r2SCAN meta-GGA run on YTaO4 (P21), (100) surface, 10.2 Å film finished: surface energy per unit area = 1.27 J/m²
ADP (force field) run on Cr (Im-3m), (111) surface, 4.9 Å film finished: surface energy per unit area = 2.49 J/m² [lab value: Cr (bcc, Im-3m): mean surface energy = 2.2 J/m²]
GGA-PBE run on rutile germanium(IV) oxide (1 0 0) (P4₂/mnm), 4.4 Å film (remark: doubtful: it includes the strain energy of another functional's geometry) finished: surface energy per unit area = 0.76 J/m²
GGA-PBE run on Sn₂Ge₃Se₂Te₃ (0 1 0) (Cm), 6.3 Å film (remark: doubtful: it includes the strain energy of another functional's geometry) finished: surface energy per unit area = 0.26 J/m²
PET-OMat-S (machine-learned potential) run on FeCo₂Ni (1 0 0) (I4̄m2), 3.5 Å film finished: surface energy per unit area = 2.46 J/m²
GGA-PBE run on CuPt-ordered GaAs₀.₅Sb₀.₅ (112̄0), 6.4 Å film finished: surface energy per unit area = 0.49 J/m²
r2SCAN meta-GGA run on TaRuN (1 0 0) (P4/nmm), 6.0 Å film (remark: doubtful: it includes the strain energy of another functional's geometry) finished: surface energy per unit area = 2.84 J/m²
r2SCAN meta-GGA run on Ni₂CuSn (1 0 0) (Ama2), 6.4 Å film (remark: doubtful: it includes the strain energy of another functional's geometry) finished: surface energy per unit area = 1.30 J/m²
GGA-PBEsol run on Cd₃SeTe₂ (1 0 0) (I4̄m2), 9.0 Å film finished: surface energy per unit area = 0.28 J/m²
r2SCAN meta-GGA run on alpha-silver gallate (112̄0) (R3̄m), 4.5 Å film finished: surface energy per unit area = 1.19 J/m²
GGA-PBE run on ZrGeSi (Fdd2), (010) surface, 11.4 Å film finished: surface energy per unit area = 1.56 J/m²
GGA-PBEsol run on iron palladium (101̄0) (P6₃/mmc), 9.3 Å film finished: surface energy per unit area = 1.81 J/m²
PET-OMat-S (machine-learned potential) run on PbSi₅ (1 1 0) (C2/m), 11.6 Å film finished: surface energy per unit area = 1.03 J/m²
PET-OMat-S (machine-learned potential) run on tin monocarbide (112̄0) (P3m1), 5.3 Å film finished: surface energy per unit area = 0.87 J/m²
GGA-PBE run on Ta₃B₄ (0 1 0) (Immm), 6.5 Å film (remark: doubtful: it includes the strain energy of another functional's geometry) finished: surface energy per unit area = 3.70 J/m²
SevenNet-0 (machine-learned potential) run on Ni₂Ga₃ (0001) (P3̄m1), 4.9 Å film finished: surface energy per unit area = 1.10 J/m²
GGA-PBE run on Zr4CN3 (R-3m), (11-20) surface, 8.2 Å film finished: surface energy per unit area = 2.74 J/m²
SevenNet-l3i5 (machine-learned potential) run on NiAs-type chromium monoantimonide (101̄0), 3.4 Å film finished: surface energy per unit area = 0.85 J/m²
PET-OMat-S (machine-learned potential) run on Ga₂AlN₃ (0 1 0) (Immm), 4.2 Å film finished: surface energy per unit area = 0.91 J/m²
PET-MAD-S 1.6 (machine-learned potential) run on Si2CGe (R3m), (11-20) surface, 7.0 Å film finished: surface energy per unit area = 1.25 J/m²
GGA-PBEsol run on ZrTaNb₂N₄ (112̄0) (P3m1), 4.5 Å film finished: surface energy per unit area = 2.75 J/m²
PET-OMAD-S (machine-learned potential) run on Ta₃CN₂ (0 1 0) (Imm2), 13.5 Å film finished: surface energy per unit area = 3.49 J/m²
PET-MAD-S 1.6 (machine-learned potential) run on TiTaCN (R3m), (11-20) surface, 9.2 Å film finished: surface energy per unit area = 3.30 J/m²
PET-OMat-S (machine-learned potential) run on wurtzite zinc monosulfide (101̄0) (P6₃mc), 13.3 Å film finished: surface energy per unit area = 0.38 J/m²